Simulation summary

interstitial H near the interface of amorphous Al2O3 on amorphous InGa3Zn2O8, 1.3 Å into the amorphous InGa3Zn2O8 from interface 2, bonded to 1 O at charge +1, bonded to 1 Ga + 1 In at charge -1 by HISS (remark: one site in one model; one charge is only metastable; the same calculation in HSE06 missed its lab check) → (+1/0) charge transition level above the a-InGa₃Zn₂O₈ VBM 6.26 eV
the gas-phase dissociative electron attachment e⁻ + SiMe2Cl → SiMe2⁻ + Cl by B2GP-PLYP-D3(BJ)//ωB97X-D3(BJ) (remark: not checked against measurements) → thermochemical onset at 0 K 3.40 eV
gas-phase dissociative ionization e⁻ + In(tBu)2 → In(tBu) + tBu⁺ + 2 e⁻ by ωB97M-V//ωB97X-D3(BJ) (remark: not checked against measurements) → thermochemical onset at 0 K 7.34 eV
ZrN(100)-supported Ag_5 cluster (bare support), putative global minimum, unreacted with the surface by r²SCAN+rVV10 (remark: this method missed its lab check; a larger cell may hold a lower, longer shape) → per-atom dissociation energy of the supported cluster into isolated adatoms 0.35 eV, dissociation energy for loss of one atom as an isolated adatom 0.46 eV, E_f/atom, referenced to the bulk metal 0.70 eV, cluster binding energy per atom with respect to atoms in vacuum (> 0 if bound) 2.47 eV, energy to split into supported clusters of 3 and 2 atoms 0.95 eV
surface reaction SiCl₂F_ads → SiClF_ads + Cl_ads on NiSi(111), Ni/Si termination by harmonic transition-state theory on r²SCAN+rVV10//rev-vdW-DF2 (remark: the same calculation in rev-vdW-DF2 missed its lab check on barriers) → log10 of the forward rate constant in s⁻¹ at 200 °C 10.4, log10 of the forward rate constant in s⁻¹ at 300 °C 10.8, log10 of the forward rate constant in s⁻¹ at 400 °C 11.1, common logarithm of the rate constant of the back reaction in s⁻¹ per site, at 300 °C and unit coverages 5.3
bixbyite In2O3 (Ia-3), Y on In's site, charge +1, spin 1/2, on the In site with 6 O at a mean 2.19 Å, about C2 symmetry, nucleus: In with 6 O at 2.12 to 2.23 Å, 4.96 Å from the atom with the most spin, mean of 2 alike by PBEsol on HSE06 geometries → NQCC of ¹¹⁵In -124 MHz, N↑ − N↓ in the atom's Voronoi cell 0.000 electrons
acac adlayer on Al/Co-terminated CoAl(110), 1.6 nm² cell, acac: acetylacetonate by r²SCAN+rVV10//rev-vdW-DF2 (remark: not checked against measurements; the slab's lower magnetic state isn't used) → integral formation energy per adsorbate at 1.3 nm⁻² coverage, vs. CH₄(g), H₂O(g) and H₂(g) 3.83 eV, integral formation energy per adsorbate at 4.4 nm⁻² coverage, vs. CH₄(g), H₂O(g) and H₂(g) 5.07 eV
O⁻ production by DEA to gas-phase VO(OH)₂ with V(OH)₂ as the neutral fragment by PBE0-D3(BJ)//ωB97X-D3(BJ) (remark: not checked against measurements) → thermochemical onset at 0 K 4.36 eV
interstitial Ru in amorphous Ta₃N₅, q = +2 e, Fermi level in mid-gap, arithmetic mean over the global-minimum sites of the cells by HSE06 on r²SCAN geometries (remark: not checked against measurements; a learned potential made the glass; the glass settled further in some cells) → solution energy referenced to the isolated Ru atom -6.45 eV
c-[CCCHCH(O)CHCH]* → CCHCH(O)CHCHC* on Ru(101̄5) by RPBE//rev-vdW-DF2 → forward activation barrier from the adsorbed reactant 0.86 eV
wurtzite AlN (No. 186), substitutional Ca on the Al site, M_tot = 2 μ_B at q = +1, M_tot = 1 μ_B at q = 0 by hybrid DFT (HSE06) (remark: the carrier changes its orbital on the way; from an extrapolated curve; such barriers missed their lab check, and real ones can be far lower) → ΔEb for hole capture, q = 0 (classical, from potential energy curves along the configuration coordinate) 0.02 eV
clean monoclinic HfO₂(001) slab, Cl atom (in Cl3Ti; bonded to Ti, and to 2 Hf of the surface) of reacted TiCl4 (split into Cl3Ti (on Hf and O) and Cl (on Hf)), areal coverage of 0.95 per square nanometer by PBEsol ΔSCF on r²SCAN+rVV10 geometries (remark: not checked against measurements; the surface is metastable, as it has a lower form; other products may be lower) → Cl 2p3/2 CLS vs. Ti-bonded Cl in gas-phase TiCl₄ -0.59 eV
AlH₃(ads) on IrAl(110) with Al/Ir termination by r²SCAN+rVV10//rev-vdW-DF2 (remark: the same calculation in rev-vdW-DF2 missed its lab check; a bond is so stretched that an adsorbate may be little more than its pieces) → Ead (negative = bound) -4.31 eV, formation energy using bulk aluminum and the gas-phase H₂ molecule as references -2.77 eV
(101̄4) NiCl₂, reaction Ni(CF3COO)* + Cl* → Ni vacancy + NiCl(CF3COO)(g) at a top Ni atom (originally bonded to 5 Cl), lateral cell area of 1.44 nm² by RPBE//r²SCAN+rVV10 (remark: not checked against measurements) → E_des of the etch product 1.11 eV
hydroxylated monoclinic ZrO2(-111), with 4.5 bridging OH per nm², reaction MoCl5 → MoCl4* + Cl* at a full inhibitor layer of bis(dimethylamino)dimethylsilane (bound by SiMe2(NMe2)2 + H* → SiC4H12N* + C2H7N; 2.3 per nm²), less one molecule per cell,, 1.33 nm² cell, gas at 10 Pa by transition-state theory on ωB97M-V//r²SCAN+rVV10 (remark: not checked against measurements; from a constrained structure, not a true saddle; in the adsorbed product the ligand only bridges to the surface; other bonds change too; with estimated vibrations) → log10(k_rev/s⁻¹) at 400 °C 6.7
one Ga atom on free-standing monolayer 1H-WSe2 with one Se vacancy in the upper face by RPBE on r²SCAN+rVV10 geometries (remark: not checked against measurements; assumes that the spin changes freely) → crossing barrier from the upper face to the lower face, with the landed adatom as initial state 4.00 eV, through-layer migration barrier for an atom landing on the lower face, relative to its landing site 3.64 eV